| formula | symmetry | method | EFG Vzz (Sr) [×10²¹ V/m²] | asymmetry parameter of the electric field gradient at Sr | absolute value of eQV_zz/h at the strontium nucleus [MHz] | highest pure quadrupole resonance frequency of strontium [MHz] | EFG Vzz (Al) [×10²¹ V/m²] | asymmetry parameter of the electric field gradient at Al |
|---|---|---|---|---|---|---|---|---|
| tetragonal Al4Zn3Sr | P4/mmm, No. 123 | r²SCAN | 4.09 | 0.00 | 30.1 | 5.02 | -0.69 | 0.09 |